Calculated properties

Compound, Case, Method, Remark, Result
reaction Ni(CH2CHCH2)(Cp)* → Ni(Cp)* + CH2CHCH2* on Ni/Si-terminated NiSi(111) precovered with 2.6 Si per nm², 1.16 nm² cell, rev-vdW-DF2, -, Ni-C distance in the transition state (breaking bond) 2.57 Å; magnitude of the transition state's imaginary frequency (rigid slab) 94 cm-1; net Bader charge on the adsorbate in the transition state -0.63 e; zero-point correction to the forward barrier -0.03 eV
Ni(CH2CHCH2)(CH2CHCH)(a) → Ni(CH2CHCH2)(a) + CH2CHCH(a) on the nickel (111) surface, -, rev-vdW-DF2, the saddle has no imaginary mode on a rigid slab, Ni-C distance in the transition state (breaking bond) 3.12 Å; net Bader charge on the adsorbate in the transition state -0.73 e; zero-point correction to the forward barrier -0.07 eV
reaction Ni(CH2CHCH2)* → Ni* + CH2CHCH2* on Ni-terminated δ-Ni2Si(100) (axes b < a < c), -, rev-vdW-DF2, the saddle has no imaginary mode on a rigid slab, Ni-C distance in the transition state (breaking bond) 2.62 Å; net Bader charge on the adsorbate in the transition state -0.33 e; zero-point correction to the forward barrier -0.02 eV
reaction Ni(Cp)* + H* → Ni* + CpH* on Al/Ni-terminated NiAl(110), -, rev-vdW-DF2, "the saddle is only one stage's, and another may be higher; DFT didn't follow the whole path", Ni-C distance in the transition state (breaking bond) 2.48 Å; C-H distance in the transition state (forming bond) 1.11 Å; magnitude of the transition state's imaginary frequency (rigid slab) 103 cm-1; net Bader charge on the adsorbate in the transition state -1.09 e; zero-point correction to the forward barrier 0.03 eV
Ni(CO)2(ads) → Ni(CO)(ads) + CO(ads) on NiSi2(111) with Si termination, -, rev-vdW-DF2, -, Ni-C distance in the transition state (breaking bond) 2.32 Å; magnitude of the transition state's imaginary frequency (rigid slab) 115 cm-1; net Bader charge on the adsorbate in the transition state -0.66 e; zero-point correction to the forward barrier -0.02 eV